| crystal | space group | experiment | method | formation energy [eV/atom] |
|---|---|---|---|---|
| K2O2 | Cmce | formation enthalpy -494.1 kJ/mol (298.15 K) | MACE-MPA-0 (a learned potential that was trained on PBE), at its own relaxed structure and not DFT's | -1.0 |